DFT-PBEsol predicts that InLiSSe [I2_12_12_1] (remark: without LO-TO splitting) has a highest-frequency Γ mode without LO–TO splitting of 365 cm⁻¹.
PET-OMat-S (machine-learned potential) gives ZrSn2C3 [Imm2] a compression modulus of 126 GPa.
DFT-r2SCAN gives HfSiO4 [I-4m2] a lowest ω_opt(Γ) (< 0 if imaginary) of 126.9 cm⁻¹.
PBEsol+U gives MgZn2SeTe2 [P3m1] a calculated minimum vertical band gap of 0.828 eV.